DFT results

Calculations on BeCaBaN$_2$ (space group Cmcm) with HSE06 yield a density of 4.059 g/cm³, a mean distance to the nearest neighbour of 1.924 Å, a lattice constant a of 5.554 Å, a lattice constant b of 11.91 Å, a lattice constant c of 5.303 Å and a mean distance from Ba to its 5 nearest neighbours of 2.761 Å.

With r2SCAN, we obtain for ScFe4Au (space group F-43m) a density of 9.150 g/cm³, a mean distance to the nearest neighbour of 2.600 Å, a lattice constant a of 6.964 Å and a mean distance from the Sc site to its 16 nearest neighbours of 2.919 Å.